gas-phase reaction IrF3 + H2 → IrHF2 + HF by r2SCAN-D4//PBE0-D3(BJ) (remark: not checked against measurements; oxidative addition wasn't searched) → ΔH‡ (298 K), one step, relative to separated reactants 3.6 kJ mol⁻¹
N2O adsorbed on the Cu(111) surface by rev-vdW-DF2 → ΔZPE of adsorption 0.01 eV, net Bader charge of the adsorbate -0.04 e, ΔΦ upon adsorption (1 adsorbate per 0.9 nm²) -0.09 eV, largest harmonic frequency of the adsorbed species 2251 1/cm
clean W(110) surface, reaction MoF6 → MoF6* (between the inhibitors) at a full inhibitor layer of acetylacetone (enol) (bound by Hacac → C5H7O2* + ½ H2; 2.7 per nm²), surface cell area 1.48 nm², p = 10 Pa by transition-state theory on optB88-vdW//r2SCAN+rVV10 (remark: not checked against measurements; each molecule is taken to wait as the bound ion; from a constrained structure, not a true saddle; the adsorbed precursor is ionized, so this holds only at about one per cell; the inhibitors move aside, over an unknown barrier; the top may be a constrained point on the way into the layer; with estimated vibrations) → log10 of the forward rate constant from the adsorbed state (s⁻¹) at 400 °C 6.1
amorphous mixed oxide of indium, gallium and zinc in the atomic proportions 1:3:6, O atom (bonded to 4 Zn; 3.71 Å from the defect) at an O vacancy holding one H (charge +1; as H on metal; the missing O was bonded to 2 Ga and 2 Zn; nearest metals Ga at 1.9 Å, Zn at 2.1 Å, Zn at 2.5 Å, Ga at 3.0 Å and Zn at 3.1 Å) by DFT (r2SCAN) (remark: such values missed their lab check; a learned potential made the glass) → C_Q(¹⁷O) 2.31 MHz, EFG asymmetry parameter η 0.75
non-crystalline InGaZnO4, In atom (with a share of the trapped electrons; neighbours O at 2.10, 2.18 and 2.29 Å; nearest metal Ga at 2.64 Å; 1.36 Å from the defect) at an O vacancy (charge 0; the missing O was bonded to 1 In, 1 Ga and 1 Zn; nearest metals In at 1.4 Å, Ga at 1.6 Å, Zn at 2.3 Å, Zn at 2.8 Å and Zn at 3.0 Å) by DFT (r2SCAN) (remark: not checked against measurements; a learned potential made the glass; with the core hole its sign may differ) → initial-state contribution to the In 1s binding energy shift from the average over In atoms in the defect-free film 0.64 eV, initial-state ΔBE(In 1s) vs. the same atom without the defect 0.57 eV
gaseous AlBr3(py), name: tribromo(pyridine)aluminium by ωB97X-D3(BJ) → Hirshfeld charge q(Al) 0.33 e, per-atom Br Hirshfeld charge -0.22 e, Hirshfeld charge on the pyridine ligand 0.36 e
gaseous Ru(C2H4)(CO)2, name: dicarbonyl(ethylene)ruthenium by PBE0-D3(BJ)//ωB97X-D3(BJ) → E_el(S = 1) − E_el(S = 0) 0.43 eV
a-SiO2 with an OH site density of 4.1 sites/nm², reaction [C4H9O3P]H* + RuCp2 → [C4H9O3P]Ru(C5H5)* + CpH (RuCp2 = bis(cyclopentadienyl)ruthenium) at a full inhibitor layer of butylphosphonic acid (bound by BuPO3H2 + OH* → PC4H10O3* + H2O; 3.4 per nm²), surface cell area 1.45 nm², p = 10 Pa by transition-state theory on HSE06-D3(BJ)//r2SCAN+rVV10 (remark: not checked against measurements; one patch of a glass that a learned potential made; the slab has a lower form; with estimated vibrations) → log10 of the net rate per site in s⁻¹ at 150 °C, for this reaction in the absence of competing ones -25.3, log10 of the net rate per site in s⁻¹ at 250 °C, for this reaction in the absence of competing ones -20.6, log10 of the net rate per site in s⁻¹ at 350 °C, for this reaction in the absence of competing ones -17.4